DFT results

MnCo$_{2}$Ga$_{3}$ (P4/mmm, #123), -3.6% biaxial strain in the (110) plane
functional: r²SCAN+rVV10
net magnetization: 0.42 μB/atom

HfIr$_{2}$Si$_{2}$ (I4/mmm, #139)
functional: LDA
formation energy from the elements: -0.87 eV/atom

ZnPd$_{5}$Al$_{4}$ (P4/mmm, #123), on the lattice of MgPd5Al4
functional: GGA-PBEsol
resistivity ρ at 300 K: 10.7 μΩ·cm

Cu$_{2}$ZnSiS$_{2}$Te$_{2}$ (C2, #5), +1.5% biaxial strain in the (001) plane
functional: HSE
cell length a: 12.67 angstrom
b-axis length: 5.712 angstrom
lattice constant c: 5.525 angstrom
density: 4.961 g/cc
average nearest-neighbour interatomic distance: 2.336 angstrom
shortest bond length from Si to its first coordination sphere: 2.175 angstrom

ordered MgBr$_{0.5}$I$_{1.5}$ (Pm, #6), +3% uniaxial strain along [010]
functional: HSE06+D3
computed E$_{g}$ (direct): 4.453 eV
elastic strain energy: 3.726 meV/atom
longitudinal stress in uniaxial tension (+) or compression (−): 1.161 GPa

W$_{4}$GaGe (P4/mmm, #123)
functional: r²SCAN
computed E$_{gap}$: 0.00 eV

Heusler MnRh2Ge (Fm-3m)
functional: GGA-PBEsol
remark: without LO-TO splitting
highest optical phonon frequency at Γ: 247 cm⁻¹

Al3PTe2 (I4/mmm)
functional: GGA-PBEsol
frequency of the lowest Γ-point optical mode (negative values denote imaginary frequencies): 47.19 cm⁻¹

TaCr (Pm-3m)
functional: PBEsol+DMFT
largest lasting magnetic moment of any d shell in the paramagnetic regime: 0.280 Bohr magnetons
largest instantaneous d-shell magnetic moment: 1.919 Bohr magnetons
effective mass enhancement: 1.255

InGaAl4N3P3 (Cm), -1.5% uniaxial strain along [100]
functional: r²SCAN+D4
computed E$_{g}$ (direct): 0.895 eV

W$_{3}$Se$_{2}$Te$_{4}$ (P$\bar{6}$m2, #187)
functional: LDA
mean atomic volume: 23.3 Å³ per atom

Al$_{2}$CS (I$\bar{4}$2d, #122)
functional: GGA-PBEsol
shear modulus (VRH average): 66.64 GPa
polycrystalline Young's modulus (Hill): 168.0 GPa
single-crystal elastic constant C11: 174.5 GPa
single-crystal elastic constant C12: 85.40 GPa
single-crystal elastic constant C13: 90.61 GPa

GaAl$_{2}$BN$_{4}$ (I$\bar{4}$, #82)
functional: GGA-PBEsol
formation energy from the elements: -1.07 eV/atom

Nb$_{3}$N$_{2}$ (R$\bar{3}$c, #167)
functional: LDA
density of states N(E) averaged over approximately E$_{F}$ ± 0.2 eV: 0.518 states/eV per atom

ThCdNAs (R$\bar{3}$m, #166), +1.5% uniaxial strain along [11-20]
functional: r²SCAN
computed E$_{g}$ (direct): 0.940 eV

W2C3 (P63/mmc)
functional: rVV10
mean atomic volume: 10.0 Å³ per atom